Calculated properties

compound	symmetry	case	theory	remark	result
tetragonal Hf4CuP(101)	P4/mcc	6.0 Å thick layer	r²SCAN+SOC	-	computed bandgap 0.00 eV
tetragonal NbWMo2	P4/mmm	neutral niobium vacancy (VNb), simulation box of 32 atoms	HSE06	-	average DOS within approximately ±0.4 eV of the Fermi level 0.514 states/eV per atom
LiNbO3-type ZnSnO3	R3c	Re substituting for Zn, 1 in 8	r²SCAN-L	doubtful: it includes the strain energy of another functional's geometry	energy of substitution 3.59 eV
Ti5Co6Cu	Immm	(001) surface, 18.1 Å film	r2SCAN	-	average DOS within approximately ±0.2 eV of the Fermi level 0.777 states/eV per atom
rhombohedral AgCu3	R-3m	-	r2SCAN	-	average DOS within approximately ±0.2 eV of the Fermi level 0.279 states/eV per atom
trigonal Gd12AsO17	P31m	-	PBEsol	-	cell parameter a 6.549 Å; lattice parameter c 11.89 Å
monoclinic TaMo3(100)	C2/m	6.3 Å thick layer	r2SCAN	-	mean NN distance 2.529 Å; slab thickness between the outermost nuclei 4.676 Å; shortest interatomic distance 2.427 Å
Cu2ZnGeTe4	I-4	-	HISS	doubtful	computed maximum gap around the Fermi energy 1.036 eV
Cu2AgInTiSe4	P-42m	-	PBEsol	-	electron effective mass m* 0.67 m₀
monoclinic LiPrO2(010)	P2_1/c	6.0 Å thick layer	PBEsol+SOC	-	electron work function 1.97 eV
Cu6MnWSe8	P-4m2	neutral Se vacancy (next to 3 Cu and 1 Mn), 32-atom cell, from the pure elements	r2SCAN	-	formation energy 1.91 eV
tetragonal ScZrZn2(110)	P4/mmm	6.9 Å thick layer	r2SCAN	-	electron work function 3.88 eV